Calculated properties

compound & space group & case & method & remark & heat of formation [eV per atom] & experiment \\
\hline
NaS & Pm-3m, no. 221 & - & SevenNet-l3i5 (machine-learned potential) & - & -0.5 & Na2S2 (β, P-62m): formation enthalpy = -397.06 kJ/mol (single crystal, 298.15 K) \\
YFeAsS & P4/nmm, no. 129 & FM ordering & WC & doubtful: it includes the strain energy of another functional's geometry & -1.0 & - \\
tetragonal Ti$_3$Bi$_4$O$_{12}$ & - & relaxed from Fmmm & DFT-PBE & - & -2.1 & - \\
Mn$_2$CrTe$_3$ & C2/m, no. 12 & - & MACE-MPA-0 (machine-learned potential) & - & -0.1 & - \\
ZrZnBr$_6$ & R-3, no. 148 & - & PET-OMat-S (machine-learned potential) & - & -1.3 & - \\
Cd3ZnS2Se2 & P3m1 & - & DFT-PBE & - & -0.7 & - \\
GaY$_2$As$_3$ & P-6m2, no. 187 & - & DFT-PBE & doubtful: it includes the strain energy of another functional's geometry & -0.8 & - \\
Ca2BiNbO6 & I4/m & - & DFT (r2SCAN) & - & -2.6 & - \\
PdCo$_3$Fe$_4$ & P4/mmm, no. 123 & - & PET-OMat-S (machine-learned potential) & - & 0.0 & - \\
Ni$_3$Co$_3$Cu$_2$ & P-4m2, no. 115 & - & MS2 & doubtful: it includes the strain energy of another functional's geometry & 0.0 & - \\
Ta$_2$S$_5$ & I4/mmm, no. 139 & - & MACE-MPA-0 (machine-learned potential) & - & -0.5 & - \\
Ti$_2$SrBaO$_6$ & Amm2, no. 38 & - & DFT-PBE & - & -3.1 & - \\
CdBaPF & P4/nmm, no. 129 & - & WC & - & -2.0 & - \\
AlIrFe$_2$ & P4/mmm, no. 123 & - & DFT-PBEsol & - & -0.2 & - \\
GeSi$_4$ & R-3m, no. 166 & - & PBE+SOC & doubtful: it includes the strain energy of another functional's geometry & 0.0 & - \\
In$_2$Ag & C2/m, no. 12 & - & DFT-PBEsol & - & 0.0 & - \\